Calculated properties

[rev-vdW-DF2] CsXe34I [P-6m2]: magnetization M = 0.00 Bohr magnetons per atom
[PBEsol] tetragonal Ho5Pt3 [P4/ncc]: theoretical density = 12.66 g/cc, DOS at the Fermi level = 0.97 per eV per atom
[r2SCAN] triclinic Y11ThTa3TcO28 [P1]: magnetization M = 0.00 Bohr magnetons per atom
[r2SCAN] cubic NiIrP6 [Pn-3]: atomic volume = 15.6 Å³ per atom